First-principles data

DFT (r2SCAN) predicts that BeP2 (beryllium phosphide) (C2/c) (for T = 300 K) has a frequency below which heat is carried (50%) of 106 cm-1 and a frequency below which heat is carried (90%) of 203 cm-1. DFT (r2SCAN) gives Zn2SnS4 (zinc tin sulfide) (I-42m) (for T = 600 K) a frequency below which heat is carried (50%) of 41 cm-1 and a frequency below which heat is carried (90%) of 80 cm-1. DFT (r2SCAN) predicts that Rh2O3(II) (for T = 300 K) has a frequency below which heat is carried (50%) of 107 cm-1 and a frequency below which heat is carried (90%) of 204 cm-1. DFT (r2SCAN) gives ordered Cs0.5Rb1.5MgPb (Pm) (for T = 300 K) a frequency below which heat is carried (50%) of 22 cm-1 and a frequency below which heat is carried (90%) of 115 cm-1.